Within r2SCAN+rVV10//rev-vdW-DF2, the reaction AlH(Cp)* → AlH* + (Cp)* on Al-terminated NiAl(100) (remark: the same calculation in rev-vdW-DF2 missed its lab check; an adsorbate's ring lies on the surface, and has nearly left its metal; the barrier may be far too high, as the path may not begin at the reactant's lowest pose; no saddle, as the path falls straight to the products) is found to have an energy of the proposed path's top above the adsorbed reactant of 0.57 eV.